Simulation summary

reaction [FeCl3(H2O)3] + Cl⁻ ⇌ [FeCl4]⁻ + 3 H2O in aqueous solution / r²SCAN-D4/SMD//B3LYP-D4 with 12 explicit outer waters (remark: the same calculation in ωB97M-V/SMD missed its lab check; the method's mean absolute error on like measurements is 1.9 log units) / log10 of the stability constant at 25 °C -4.8
aqueous-phase ligand exchange equilibrium [Fe(C3H4N2)(H2O)5]³⁺ + C3H4N2 ⇄ [Fe(C3H4N2)2(H2O)4]³⁺ + H2O, ligand, in any protonation state: imidazole / ωB97M-V/SMD//B3LYP-D4 with 12 explicit outer waters (remark: this method missed its lab check; the method's mean absolute error on like measurements is 1.8 log units) / log10 of the stability constant at 25 °C 5.3 / standard Gibbs free energy change for the reaction at 25 °C -30.3 kJ mol⁻¹
the aqueous equilibrium [Fe(H2O)6]³⁺ + NCS⁻ ⇌ [Fe(NCS)(H2O)5]²⁺ + H2O, ligand, in any protonation state: thiocyanate / r²SCAN-D4/SMD//B3LYP-D4 with 12 explicit outer waters (remark: the same calculation in ωB97M-V/SMD missed its lab check; the method's mean absolute error on like measurements is 1.9 log units) / log10 of the stability constant at 25 °C 4.4
reaction [Pd(H2O)4]²⁺ + C2H3O2⁻ ⇌ [Pd(C2H3O2)(H2O)3]⁺ + H2O in aqueous solution, ligand, in any protonation state: acetate / ωB97M-V/SMD//B3LYP-D4 with 12 explicit outer waters plus a DLPNO-CCSD(T) correction found without them (remark: the same calculation in ωB97M-V/SMD missed its lab check; the method's mean absolute error on like measurements is 2.3 log units; a structure keeps a stray imaginary mode) / log10 of the stability constant at 25 °C 7.2
the aqueous equilibrium [AuCl(H2O)3]²⁺ + Cl⁻ ⇌ [AuCl2(H2O)2]⁺ + H2O / r²SCAN-D4/SMD//B3LYP-D4 with 12 explicit outer waters (remark: the same calculation in ωB97M-V/SMD missed its lab check; the method's mean absolute error on like measurements is 1.9 log units) / log10 of the stability constant at 25 °C 5.6
complexation reaction [PdCl2(H2O)2] + Cl⁻ ⇌ [PdCl3(H2O)]⁻ + H2O in aqueous solution / PBE0-D3(BJ)/SMD//B3LYP-D4 with no outer waters (remark: the same calculation in ωB97M-V/SMD missed its lab check; the method's mean absolute error on like measurements is 8.8 log units) / log10 of the stability constant at 25 °C 10.5
reaction [Cr(H2O)6]³⁺ + C2H6O7P2²⁻ ⇌ [Cr(C2H6O7P2)(H2O)4]⁺ + 2 H2O in aqueous solution, ligand, in any protonation state: 1-hydroxyethane-1,1-diphosphonate / ωB97M-V/SMD//B3LYP-D4 with no outer waters (remark: this method missed its lab check; the method's mean absolute error on like measurements is 8.1 log units) / log10 of the stability constant at 25 °C 26.3 / standard Gibbs free energy change for the reaction at 25 °C -150.1 kJ mol⁻¹
complexation equilibrium [Ba(H2O)9]²⁺ + C3H2O4²⁻ ⇌ [Ba(C3H2O4)(H2O)6] + 3 H2O in water, ligand, in any protonation state: malonate / r²SCAN-D4/SMD//B3LYP-D4 with no outer waters (remark: the same calculation in ωB97M-V/SMD missed its lab check; the method's mean absolute error on like measurements is 8.8 log units) / log10 of the stability constant at 25 °C 7.4
aqueous equilibrium [Cu(C2O4)(H2O)]⁻ + C2O4²⁻ ⇌ [Cu(C2O4)2]³⁻ + H2O, ligand, in any protonation state: oxalate / ωB97M-V/SMD//B3LYP-D4 with 12 explicit outer waters (remark: this method missed its lab check; the method's mean absolute error on like measurements is 1.8 log units) / log10 of the stability constant at 25 °C 0.2 / standard Gibbs free energy change for the reaction at 25 °C -1.3 kJ mol⁻¹
aqueous-phase ligand exchange equilibrium [Ga(H2O)6]³⁺ + C2H3N ⇄ [Ga(C2H3N)(H2O)5]³⁺ + H2O, ligand, in any protonation state: acetonitrile / r²SCAN-D4/SMD//B3LYP-D4 with no outer waters (remark: the same calculation in ωB97M-V/SMD missed its lab check; the method's mean absolute error on like measurements is 8.8 log units) / log10 of the stability constant at 25 °C -2.3
the aqueous equilibrium [Ag(H2O)5]⁺ + C5H7O2⁻ ⇌ [Ag(C5H7O2)(H2O)] + 4 H2O, ligand, in any protonation state: acetylacetonate / DLPNO-CCSD(T)/CBS//B3LYP-D4 plus ωB97M-V/SMD solvation with no outer waters (remark: the same calculation in ωB97M-V/SMD missed its lab check; the method's mean absolute error on like measurements is 9.5 log units; a structure keeps a stray imaginary mode) / log10 of the stability constant at 25 °C 13.0
reaction [Sc(H2O)7]³⁺ + C4H4O6²⁻ ⇌ [Sc(C4H4O6)(H2O)4]⁺ + 3 H2O in aqueous solution, ligand, in any protonation state: L-tartrate / r²SCAN-D4/SMD//B3LYP-D4 with no outer waters (remark: the same calculation in ωB97M-V/SMD missed its lab check; the method's mean absolute error on like measurements is 8.8 log units) / log10 of the stability constant at 25 °C 18.6
reaction [Cu(H2O)4]⁺ + C4H4NO2⁻ ⇌ [Cu(C4H4NO2)(H2O)] + 3 H2O in aqueous solution, ligand, in any protonation state: succinimidate / DLPNO-CCSD(T)/CBS//B3LYP-D4 plus ωB97M-V/SMD solvation with no outer waters (remark: the same calculation in ωB97M-V/SMD missed its lab check; the method's mean absolute error on like measurements is 9.5 log units) / log10 of the stability constant at 25 °C 16.6
substitution of C2H3O2⁻ for H2O in aqueous [In(H2O)6]³⁺ to form [In(C2H3O2)(H2O)5]²⁺, ligand, in any protonation state: acetate / ωB97M-V/SMD//B3LYP-D4 with 12 explicit outer waters (remark: this method missed its lab check; the method's mean absolute error on like measurements is 1.8 log units) / log10 of the stability constant at 25 °C 5.1 / standard Gibbs free energy change for the reaction at 25 °C -29.1 kJ mol⁻¹
[Ni(H2O)6]²⁺ + HPO4²⁻ = [Ni(HPO4)(H2O)5] + H2O (aqueous), ligand, in any protonation state: phosphate / ωB97M-V/C-PCM//B3LYP-D4 with no outer waters (remark: the same calculation in ωB97M-V/SMD missed its lab check) / log10 of the stability constant at 25 °C 22.8
formation of [Ni(NH3)5(H2O)]²⁺ from [Ni(NH3)4(H2O)2]²⁺ and NH3 in aqueous solution with release of H2O / LC-ωPBE-D3(BJ)/SMD//B3LYP-D4 with no outer waters (remark: the same calculation in ωB97M-V/SMD missed its lab check; the method's mean absolute error on like measurements is 8.8 log units) / log10 of the stability constant at 25 °C 3.9
aqueous-phase ligand exchange equilibrium [Ru(H2O)6]³⁺ + C5H5N ⇄ [Ru(C5H5N)(H2O)5]³⁺ + H2O, ligand, in any protonation state: pyridine / ωB97M-V/SMD//B3LYP-D4 with no outer waters (remark: this method missed its lab check; the method's mean absolute error on like measurements is 8.1 log units) / log10 of the stability constant at 25 °C 9.3 / standard Gibbs free energy change for the reaction at 25 °C -53.2 kJ mol⁻¹
the aqueous equilibrium [Ru(H2O)6]³⁺ + C7H3NO4²⁻ ⇌ [Ru(C7H3NO4)(H2O)3]⁺ + 3 H2O, ligand, in any protonation state: dipicolinate / ωB97M-V/SMD//B3LYP-D4 with no outer waters (remark: this method missed its lab check; the method's mean absolute error on like measurements is 8.1 log units) / log10 of the stability constant at 25 °C 35.7 / standard Gibbs free energy change for the reaction at 25 °C -204.1 kJ mol⁻¹
reaction [Cu(H2O)6]²⁺ + C7H5N2⁻ ⇌ [Cu(C7H6N2)(OH)(H2O)4]⁺ + H2O in aqueous solution, ligand, in any protonation state: benzimidazole / ωB97M-V/C-PCM//B3LYP-D4 with no outer waters (remark: the same calculation in ωB97M-V/SMD missed its lab check) / log10 of the stability constant at 25 °C 18.2
the aqueous equilibrium [ZrCl(H2O)7]³⁺ + Cl⁻ ⇌ [ZrCl2(H2O)6]²⁺ + H2O / r²SCAN-D4/SMD//B3LYP-D4 with no outer waters (remark: the same calculation in ωB97M-V/SMD missed its lab check; the method's mean absolute error on like measurements is 8.8 log units) / log10 of the stability constant at 25 °C 9.7
reaction [Sn(H2O)5]²⁺ + H2PO4⁻ ⇌ [Sn(H2PO4)(H2O)4]⁺ + H2O in aqueous solution, ligand, in any protonation state: phosphate / ωB97M-V/C-PCM//B3LYP-D4 with no outer waters (remark: the same calculation in ωB97M-V/SMD missed its lab check) / log10 of the stability constant at 25 °C 14.5
substitution of C2H2N3⁻ for H2O in aqueous [Co(H2O)6]³⁺ to form [Co(C2H3N3)(OH)(H2O)4]²⁺, ligand, in any protonation state: 1,2,4-triazole / r²SCAN-D4/SMD//B3LYP-D4 with 12 explicit outer waters (remark: the same calculation in ωB97M-V/SMD missed its lab check; the method's mean absolute error on like measurements is 1.9 log units) / log10 of the stability constant at 25 °C 13.6
formation of [Pb(NH2OH)(H2O)5]²⁺ from [Pb(H2O)6]²⁺ and NH2OH in aqueous solution with release of H2O, ligand, in any protonation state: hydroxylamine / ωB97M-V/SMD//B3LYP-D4 with 12 explicit outer waters (remark: this method missed its lab check; the method's mean absolute error on like measurements is 1.8 log units) / log10 of the stability constant at 25 °C 3.2 / standard Gibbs free energy change for the reaction at 25 °C -18.5 kJ mol⁻¹
reaction [Pd(H2O)4]²⁺ + CH2N5⁻ ⇌ [Pd(CH3N5)(OH)(H2O)2]⁺ + H2O in aqueous solution, ligand, in any protonation state: 5-aminotetrazolate / ωB97M-V/C-PCM//B3LYP-D4 with no outer waters (remark: the same calculation in ωB97M-V/SMD missed its lab check) / log10 of the stability constant at 25 °C 25.0
the aqueous equilibrium [Ga(H2O)6]³⁺ + CH4N2O ⇌ [Ga(CH4N2O)(H2O)5]³⁺ + H2O, ligand, in any protonation state: urea / PBE0-D3(BJ)/SMD//B3LYP-D4 with 12 explicit outer waters (remark: the same calculation in ωB97M-V/SMD missed its lab check; the method's mean absolute error on like measurements is 2.2 log units) / log10 of the stability constant at 25 °C -0.1
aqueous equilibrium [Cu(CN)3]²⁻ + CN⁻ ⇌ [Cu(CN)4]³⁻, ligand, in any protonation state: cyanide / PBE0-D3(BJ)/SMD//B3LYP-D4 with 12 explicit outer waters (remark: the same calculation in ωB97M-V/SMD missed its lab check; the method's mean absolute error on like measurements is 2.2 log units) / log10 of the stability constant at 25 °C 0.3
reaction [Cu(H2O)4]⁺ + NCS⁻ ⇌ [Cu(NCS)(H2O)3] + H2O in water, ligand, in any protonation state: thiocyanate / ωB97M-V/SMD//B3LYP-D4 with no outer waters (remark: this method missed its lab check; the method's mean absolute error on like measurements is 8.1 log units) / log10 of the stability constant at 25 °C 8.0 / standard Gibbs free energy change for the reaction at 25 °C -45.8 kJ mol⁻¹
the aqueous equilibrium [Au(H2O)4]³⁺ + CH2N5⁻ ⇌ [Au(CH3N5)(OH)(H2O)2]²⁺ + H2O, ligand, in any protonation state: 5-aminotetrazolate / PBE0-D3(BJ)/SMD//B3LYP-D4 with no outer waters (remark: the same calculation in ωB97M-V/SMD missed its lab check; the method's mean absolute error on like measurements is 8.8 log units) / log10 of the stability constant at 25 °C 41.3
conversion of [Cu(C2H3N3)(H2O)2]⁺ plus C2H3N3 to [Cu(C2H3N3)2]⁺ plus 2 H2O in aqueous medium, ligand, in any protonation state: 1,2,4-triazole / DLPNO-CCSD(T)/CBS//B3LYP-D4 plus ωB97M-V/SMD solvation with no outer waters (remark: the same calculation in ωB97M-V/SMD missed its lab check; the method's mean absolute error on like measurements is 9.5 log units) / log10 of the stability constant at 25 °C 6.8
the aqueous equilibrium [CeF4(H2O)4]⁻ + F⁻ ⇌ [CeF5(H2O)]²⁻ + 3 H2O / r²SCAN-D4/SMD//B3LYP-D4 with 12 explicit outer waters (remark: the same calculation in ωB97M-V/SMD missed its lab check; the method's mean absolute error on like measurements is 1.9 log units; Ce's f orbital was held fixed, which can move it by several kJ/mol) / log10 of the stability constant at 25 °C -2.6
formation of [Zn(C6H5N3)(H2O)5]²⁺ from [Zn(H2O)6]²⁺ and C6H5N3 in aqueous solution with release of H2O, ligand, in any protonation state: benzotriazole / LC-ωPBE-D3(BJ)/SMD//B3LYP-D4 with no outer waters (remark: the same calculation in ωB97M-V/SMD missed its lab check; the method's mean absolute error on like measurements is 8.8 log units) / log10 of the stability constant at 25 °C 0.7